Calculated properties

## monoclinic ZrZnO$_3$ (space group Pc)
r2SCAN meta-GGA results
ρ: 5.83 g/cc
ΔE vs. competing phases: 28 meV atom⁻¹
cohesive energy (E$_{coh}$): 6.01 eV atom⁻¹

## AgGa4P3Se2 (space group I-4m2)
r2SCAN+rVV10 results
ρ: 4.86 g/cc
ΔE vs. competing phases: 15 meV atom⁻¹
cohesive energy (E$_{coh}$): 3.63 eV atom⁻¹

## monoclinic MoBiSbSe$_5$ (space group P2$_1$/c)
r2SCAN+rVV10 results
ρ: 6.58 g/cc
ΔE vs. competing phases: 47 meV atom⁻¹
cohesive energy (E$_{coh}$): 3.57 eV atom⁻¹

## Sc4Ni2In3Si (space group Pmma)
r2SCAN meta-GGA results
ρ: 5.75 g/cc
ΔE vs. competing phases: 94 meV atom⁻¹
cohesive energy (E$_{coh}$): 4.30 eV atom⁻¹
DOS at E$_F$: 0.49 per eV per atom

## trigonal Mo$_2$Zn$_3$N$_4$ (space group P3m1)
r2SCAN meta-GGA results
ρ: 7.21 g/cc
ΔE vs. competing phases: 276 meV atom⁻¹
cohesive energy (E$_{coh}$): 3.98 eV atom⁻¹
DOS at E$_F$: 0.20 per eV per atom

## trigonal BiBaSbSe$_2$ (space group P3m1)
r2SCAN meta-GGA results
ρ: 6.27 g/cc
ΔE vs. competing phases: 65 meV atom⁻¹
cohesive energy (E$_{coh}$): 3.44 eV atom⁻¹
DOS at E$_F$: 0.08 per eV per atom

## orthorhombic Mn$_2$SiO$_4$ (space group Fddd)
r2SCAN+U+rVV10 results
ρ: 4.29 g/cc
measured: Mn2SiO4 (Pnma): density = 4.05 g/cm³

## triclinic BeHgO$_2$ (space group P1)
r2SCAN+rVV10 results
ρ: 8.67 g/cc
ΔE vs. competing phases: 56 meV atom⁻¹
cohesive energy (E$_{coh}$): 4.26 eV atom⁻¹

## triclinic ScPtTmO$_5$ (space group P1)
r2SCAN meta-GGA results
ρ: 8.55 g/cc
ΔE vs. competing phases: 76 meV atom⁻¹

## orthorhombic Ga$_4$O$_3$ (space group P2$_1$2$_1$2$_1$)
r2SCAN meta-GGA results
ρ: 5.05 g/cc
ΔE vs. competing phases: 129 meV atom⁻¹
cohesive energy (E$_{coh}$): 4.23 eV atom⁻¹

## La2Yb2Te5 (space group P21/m)
r2SCAN+rVV10 results
ρ: 6.97 g/cc
ΔE vs. competing phases: 33 meV atom⁻¹
cohesive energy (E$_{coh}$): 4.66 eV atom⁻¹
DOS at E$_F$: 0.40 per eV per atom

## monoclinic Cs$_5$GeO$_3$N$_2$H$_3$ (space group Pc)
r2SCAN meta-GGA results
ρ: 4.16 g/cc
cohesive energy (E$_{coh}$): 3.32 eV atom⁻¹

## orthorhombic Sc$_3$CuO$_6$ (space group Ibca)
r2SCAN meta-GGA results
ρ: 4.23 g/cc
ΔE vs. competing phases: 72 meV atom⁻¹
cohesive energy (E$_{coh}$): 6.28 eV atom⁻¹

## tetragonal FeLaN$_2$ (space group I$\bar{4}$2d)
r2SCAN meta-GGA results
ρ: 6.46 g/cc
cohesive energy (E$_{coh}$): 5.31 eV atom⁻¹

## cubic Be$_4$Ba$_4$Si$_{19}$ (space group P$\bar{4}$3n)
r2SCAN meta-GGA results
ρ: 3.47 g/cc
ΔE vs. competing phases: 32 meV atom⁻¹
cohesive energy (E$_{coh}$): 4.33 eV atom⁻¹

## rhombohedral NbAlMg$_2$O$_6$ (space group R3)
r2SCAN meta-GGA results
ρ: 4.37 g/cc
ΔE vs. competing phases: 52 meV atom⁻¹
cohesive energy (E$_{coh}$): 6.09 eV atom⁻¹

## tetragonal Ru$_2$SiO$_6$ (space group P$\bar{4}$2$_1$m)
r2SCAN meta-GGA results
ρ: 6.25 g/cc
ΔE vs. competing phases: 83 meV atom⁻¹
cohesive energy (E$_{coh}$): 5.53 eV atom⁻¹
DOS at E$_F$: 0.25 per eV per atom

## hexagonal Y$_9$C (space group P6$_3$/mmc)
r2SCAN meta-GGA results
ρ: 4.35 g/cc
ΔE vs. competing phases: 51 meV atom⁻¹
cohesive energy (E$_{coh}$): 4.54 eV atom⁻¹
DOS at E$_F$: 0.72 per eV per atom

## monoclinic NbHf$_2$O$_6$ (space group P2$_1$/c)
r2SCAN meta-GGA results
ρ: 8.16 g/cc
ΔE vs. competing phases: 69 meV atom⁻¹
cohesive energy (E$_{coh}$): 7.42 eV atom⁻¹

## BaMgCo4P4 (space group P4/mmm)
r2SCAN+rVV10 results
ρ: 5.74 g/cc
ΔE vs. competing phases: 38 meV atom⁻¹
cohesive energy (E$_{coh}$): 4.54 eV atom⁻¹
DOS at E$_F$: 0.44 per eV per atom

## Fe4SI6 (space group C2)
r2SCAN+U+rVV10 results
ρ: 4.27 g/cc
ΔE vs. competing phases: 70 meV atom⁻¹

## FeRuO4 (space group Pnc2)
r2SCAN meta-GGA results
ρ: 5.99 g/cc
ΔE vs. competing phases: -12 meV atom⁻¹
cohesive energy (E$_{coh}$): 5.06 eV atom⁻¹

## triclinic AuPdGd$_2$Se$_5$ (space group P1)
r2SCAN+rVV10 results
ρ: 7.83 g/cc
ΔE vs. competing phases: 92 meV atom⁻¹
cohesive energy (E$_{coh}$): 4.59 eV atom⁻¹
DOS at E$_F$: 0.25 per eV per atom

## monoclinic ScSe$_2$ (space group C2/m)
r2SCAN meta-GGA results
ρ: 4.59 g/cc
ΔE vs. competing phases: 58 meV atom⁻¹
cohesive energy (E$_{coh}$): 4.61 eV atom⁻¹